## calcium tin oxide in Imma, no. 74
HSE06 hybrid DFT results
computed minimum direct energy gap: 4.08 eV
computed energy gap including spin-orbit interaction: 3.97 eV
measured: CaSnO3 (orthorhombic perovskite, Pnma): band gap 4.4 eV

## Rb₂CuVS₄ in Fddd, no. 70
HSE06 hybrid DFT results
computed minimum direct energy gap: 2.25 eV

## LaCuTeS in P2₁/c, no. 14
HSE06 hybrid DFT results
computed minimum direct energy gap: 1.06 eV

## K₃Au₃As₂ in R-3m, no. 166
HSE06 hybrid DFT results
computed minimum direct energy gap: 1.61 eV